Computed values

[DD-PBE0 on HSE06 geometries] gallium monoarsenide, H interstitial (H_i), charge 0, spin 1/2, about C3v symmetry, nucleus: As with 4 Ga at 2.43 to 2.46 Å, 3.63 Å from the atom with the most spin, mean of 3 alike (remark: this charge is never the stable one; the isotropic part lacks core polarization): ⁷⁵As isotropic hfcc = 58.2 MHz, ⁷⁵As anisotropic HFCC (A∥ − A_iso)/2 = -0.94 MHz